Calculated properties

Within r²SCAN, BaCu3O4 [Cmmm] (+1% biaxial strain in the (010) plane) (remark: without LO-TO splitting) is found to have a highest Γ-point phonon frequency of 585 cm^-1.